According to r²SCAN+rVV10, one H2O molecule in hydrogenated amorphous silicon, with 10% H (modelled as H12Si108) (at one cell's bottleneck, in a ring of 10 Si atoms, centred 1.96 Å from the nearest atom of the undisturbed glass, closest contact O to Si 1.94 Å, at the transition state) (remark: a learned potential made the glass; bonds of the glass change; for the intact gas, which may also react with the glass; the gas is partly an ion, which semilocal DFT favours; a lower path may be missing) has a guest harm. vib. freq. (highest, glass fixed) of 2960 cm⁻¹, a harmonic wavenumber ν̃ of the 2nd highest guest mode in a rigid glass matrix of 2560 cm⁻¹, a guest harm. vib. freq. (3rd highest, glass fixed) of 1390 cm⁻¹, a 4th highest harmonic frequency of the guest (host atoms fixed) of 730 cm⁻¹, a 5th highest harmonic frequency of the guest (host atoms fixed) of 650 cm⁻¹ and a 6th highest harmonic frequency of the guest (host atoms fixed) of 400 cm⁻¹.
At the r²SCAN+rVV10 level, one H2O molecule in a-Al2SiO5 (at rest in the deepest energy well of a single cell, centered 2.22 Å from the closest atom of the undisturbed matrix, with a closest contact of 1.71 Å between H and O) (remark: a learned potential made the glass; for the intact gas, which may also react with the glass) shows a guest harm. vib. freq. (highest, glass fixed) of 3190 cm⁻¹, a harmonic wavenumber ν̃ of the 2nd highest guest mode in a rigid glass matrix of 3080 cm⁻¹, a guest harm. vib. freq. (3rd highest, glass fixed) of 1650 cm⁻¹, a 4th highest harmonic frequency of the guest (host atoms fixed) of 1020 cm⁻¹, a 5th highest harmonic frequency of the guest (host atoms fixed) of 940 cm⁻¹ and a 6th highest harmonic frequency of the guest (host atoms fixed) of 600 cm⁻¹.
At the r²SCAN+rVV10 level, one Xe atom in FSG dielectric (SiOF) with [F] = 7 at.% (Si36F8O68) (transition state with closest guest–host pair Xe···O at 2.94 Å, in one cell's bottleneck, bounded by a ring of 7 Si plus 7 O and centred 2.47 Å from the nearest atom of the glass without the guest) (remark: the glass is a bond-switching model) shows a guest harm. vib. freq. (highest, glass fixed) of 140 cm⁻¹ and a harmonic wavenumber ν̃ of the 2nd highest guest mode in a rigid glass matrix of 110 cm⁻¹.
According to r²SCAN+rVV10, one Ar atom in regular-density glassy SiO2 (structure created by bond switching) (at rest in the deepest energy well of a single cell, centered 2.89 Å from the closest atom of the undisturbed matrix, with a closest contact of 2.98 Å between Ar and O) (remark: the glass is a bond-switching model) has a guest harm. vib. freq. (highest, glass fixed) of 120 cm⁻¹, a harmonic wavenumber ν̃ of the 2nd highest guest mode in a rigid glass matrix of 60 cm⁻¹ and a guest harm. vib. freq. (3rd highest, glass fixed) of 50 cm⁻¹.
According to r²SCAN+rVV10, one CO2 molecule in amorphous organosilicate dielectric (SiCOH) containing one -CH3 group per silicon atom (simulated as Si22C22O33H66) (saddle-point configuration at one amorphous cell's bottleneck, nearest atom 0.97 Å from the bottleneck center in the gas-free matrix, minimum penetrant–matrix distance O–H 2.51 Å) (remark: the glass is a bond-switching model; a lower path may be missing) has a guest harm. vib. freq. (highest, glass fixed) of 2410 cm⁻¹, a harmonic wavenumber ν̃ of the 2nd highest guest mode in a rigid glass matrix of 1350 cm⁻¹, a guest harm. vib. freq. (3rd highest, glass fixed) of 640 cm⁻¹, a 4th highest harmonic frequency of the guest (host atoms fixed) of 630 cm⁻¹, a 5th highest harmonic frequency of the guest (host atoms fixed) of 120 cm⁻¹ and a 6th highest harmonic frequency of the guest (host atoms fixed) of 100 cm⁻¹.
According to r²SCAN+rVV10, one Ar atom in a-Al2O3 (transition state at the bottleneck of one cell, ring of 6 Al and 6 O atoms, centered 1.42 Å from the nearest atom of the unperturbed glass, shortest Ar–Al distance 2.45 Å) (remark: a learned potential made the glass; bonds of the glass change) has a guest harm. vib. freq. (highest, glass fixed) of 300 cm⁻¹ and a harmonic wavenumber ν̃ of the 2nd highest guest mode in a rigid glass matrix of 170 cm⁻¹.
At the r²SCAN+rVV10 level, one Kr atom in hydrogenated amorphous carbon (a-C:H) with 36% H (modelled as C96H54) (at one cell's bottleneck, centred 1.49 Å from the nearest atom of the undisturbed glass, closest contact Kr to H 1.94 Å, at the transition state) (remark: the glass is a bond-switching model) shows a guest harm. vib. freq. (highest, glass fixed) of 290 cm⁻¹ and a harmonic wavenumber ν̃ of the 2nd highest guest mode in a rigid glass matrix of 160 cm⁻¹.
At the r²SCAN+rVV10 level, one He atom in amorphous silicon oxycarbide with 9% C and no H (modelled as Si42C10O64) (at one cell's bottleneck, in a ring of 12 Si, 1 C and 11 O atoms, centred 2.86 Å from the nearest atom of the undisturbed glass, closest contact He to O 2.87 Å, at the transition state) (remark: the glass is a bond-switching model; the top is approximate, as no saddle converged) shows a guest harm. vib. freq. (highest, glass fixed) of 150 cm⁻¹ and a harmonic wavenumber ν̃ of the 2nd highest guest mode in a rigid glass matrix of 80 cm⁻¹.
At the r²SCAN+rVV10 level, one H2 molecule in a-TiSi2O6 (at rest in the deepest energy well of a single cell, centered 3.13 Å from the closest atom of the undisturbed matrix, with a closest contact of 2.84 Å between H and O) (remark: a learned potential made the glass) shows a guest harm. vib. freq. (highest, glass fixed) of 4340 cm⁻¹, a harmonic wavenumber ν̃ of the 2nd highest guest mode in a rigid glass matrix of 260 cm⁻¹, a guest harm. vib. freq. (3rd highest, glass fixed) of 240 cm⁻¹, a 4th highest harmonic frequency of the guest (host atoms fixed) of 210 cm⁻¹ and a 5th highest harmonic frequency of the guest (host atoms fixed) of 130 cm⁻¹.
At the r²SCAN+rVV10 level, one NH3 molecule in amorphous SiCN:H with a hydrogen content of 21 at.% (simulation cell Si46N32C26H28) (TS, bottleneck of a single cell, ring of 9 Si + 4 C + 5 N, center 1.39 Å from nearest unperturbed host atom, min. contact H–H 1.69 Å) (remark: the glass is a bond-switching model; for the intact gas, which may also react with the glass) shows a 7th highest harmonic frequency of the guest (host atoms fixed) of 650 cm⁻¹, a 8th highest harmonic frequency of the guest (host atoms fixed) of 500 cm⁻¹, a 9th highest harmonic frequency of the guest (host atoms fixed) of 400 cm⁻¹, a 10th highest harmonic frequency of the guest (host atoms fixed) of 390 cm⁻¹ and a 11th highest harmonic frequency of the guest (host atoms fixed) of 330 cm⁻¹.
According to r²SCAN+rVV10, one NH3 molecule in borophosphosilicate glass with three B and two P to 14 Si (modelled as Si28B6P4O75) (at one cell's bottleneck, in a ring of 5 Si, 1 B, 1 P and 7 O atoms, centred 2.14 Å from the nearest atom of the undisturbed glass, closest contact H to O 2.12 Å, at the transition state) (remark: the glass is a bond-switching model; a lower path may be missing) has a 7th highest harmonic frequency of the guest (host atoms fixed) of 570 cm⁻¹, a 8th highest harmonic frequency of the guest (host atoms fixed) of 540 cm⁻¹, a 9th highest harmonic frequency of the guest (host atoms fixed) of 340 cm⁻¹, a 10th highest harmonic frequency of the guest (host atoms fixed) of 300 cm⁻¹ and a 11th highest harmonic frequency of the guest (host atoms fixed) of 220 cm⁻¹.
According to r²SCAN+rVV10, one Ne atom in amorphous SiO2 with one OH group to six Si (modelled as Si36O75H6) (at one cell's lowest site, centred 3.15 Å from the nearest atom of the undisturbed glass, closest contact Ne to O 3.15 Å, at rest) (remark: the glass is a bond-switching model) has a guest harm. vib. freq. (highest, glass fixed) of 60 cm⁻¹, a harmonic wavenumber ν̃ of the 2nd highest guest mode in a rigid glass matrix of 60 cm⁻¹ and a guest harm. vib. freq. (3rd highest, glass fixed) of 30 cm⁻¹.
At the r²SCAN+rVV10 level, one H2O molecule in amorphous Ta2O5 (at one cell's bottleneck, in a ring of 6 Ta and 6 O atoms, centred 0.98 Å from the nearest atom of the undisturbed glass, closest contact H to O 1.75 Å, at the transition state) (remark: a learned potential made the glass; bonds of the glass change; for the intact gas, which may also react with the glass; a lower path may be missing; the top is approximate, as no saddle converged) shows a guest harm. vib. freq. (highest, glass fixed) of 3690 cm⁻¹, a harmonic wavenumber ν̃ of the 2nd highest guest mode in a rigid glass matrix of 3430 cm⁻¹, a guest harm. vib. freq. (3rd highest, glass fixed) of 1600 cm⁻¹, a 4th highest harmonic frequency of the guest (host atoms fixed) of 710 cm⁻¹, a 5th highest harmonic frequency of the guest (host atoms fixed) of 650 cm⁻¹ and a 6th highest harmonic frequency of the guest (host atoms fixed) of 470 cm⁻¹.
At the r²SCAN+rVV10 level, one NH3 molecule in amorphous BN with sp² bonding (at one cell's bottleneck, in a ring of 7 B and 7 N atoms, centred 1.29 Å from the nearest atom of the undisturbed glass, closest contact N to B 1.45 Å, at the transition state) (remark: the glass is a bond-switching model; bonds of the glass change; for the intact gas, which may also react with the glass; a lower path may be missing) shows a 7th highest harmonic frequency of the guest (host atoms fixed) of 1050 cm⁻¹, a 8th highest harmonic frequency of the guest (host atoms fixed) of 920 cm⁻¹, a 9th highest harmonic frequency of the guest (host atoms fixed) of 840 cm⁻¹, a 10th highest harmonic frequency of the guest (host atoms fixed) of 490 cm⁻¹ and a 11th highest harmonic frequency of the guest (host atoms fixed) of 340 cm⁻¹.
At the r²SCAN+rVV10 level, one H2 molecule in amorphous SiCN:H with a hydrogen content of 39 at.% (simulation cell Si36N22C28H54) (TS, bottleneck of a single cell, ring of 12 Si + 5 C + 7 N, center 1.75 Å from nearest unperturbed host atom, min. contact H–H 1.87 Å) (remark: the glass is a bond-switching model) shows a guest harm. vib. freq. (highest, glass fixed) of 4500 cm⁻¹, a harmonic wavenumber ν̃ of the 2nd highest guest mode in a rigid glass matrix of 860 cm⁻¹, a guest harm. vib. freq. (3rd highest, glass fixed) of 400 cm⁻¹, a 4th highest harmonic frequency of the guest (host atoms fixed) of 260 cm⁻¹ and a 5th highest harmonic frequency of the guest (host atoms fixed) of 170 cm⁻¹.
At the r²SCAN+rVV10 level, one N2 molecule in OSG (SiCOH) with a Si-CH2-Si to Si-O-Si ratio of 1:3 (Si32C16O48H32 cell) (transition state with closest guest–host pair N···O at 2.69 Å, in one cell's bottleneck, bounded by a ring of 7 Si plus 7 O and centred 2.47 Å from the nearest atom of the glass without the guest) (remark: the glass is a bond-switching model) shows a guest harm. vib. freq. (highest, glass fixed) of 2490 cm⁻¹, a harmonic wavenumber ν̃ of the 2nd highest guest mode in a rigid glass matrix of 240 cm⁻¹, a guest harm. vib. freq. (3rd highest, glass fixed) of 220 cm⁻¹, a 4th highest harmonic frequency of the guest (host atoms fixed) of 190 cm⁻¹ and a 5th highest harmonic frequency of the guest (host atoms fixed) of 160 cm⁻¹.